Calculated properties

## a-InGaZnO₄ (6.9 OH/nm²), surface In atom (bonded to 5 O; 4.1 Å below the adsorbate-free surface's top heavy atom; one of 2 alike) beside the adsorbed product of the step O-H* + O-Mg(C5H5)* → (O)2Mg* + CpH (earlier: MgCp2 binds at O-H and loses Cp as CpH), adsorption density 0.86 nm⁻²
r²SCAN on r²SCAN+rVV10 geometries results
remark: one small patch, and a learned potential made the glass; the surface is metastable, as it has a lower form; the product may have lower forms
Q_Bader of In (ground state): 1.93 e
Bader atomic charge q(In) in the core-hole final state, hole charge counted: 2.36 e
difference between the highest and lowest initial-state In 3d5/2 shifts of like atoms: 0.15 eV

## bixbyite indium(III) oxide (Ia3̄, No. 206), substitutional Cd impurity at the In site, charge -1, on the In site with 6 O at 2.13 to 2.23 Å, atom: In with 6 O at 2.14 to 2.20 Å, 3.4 Å from the defect
r2SCAN meta-GGA results
QTAIM atomic charge of In in the ground state: 1.94 e
change in In Bader charge relative to the perfect crystal: 0.00 e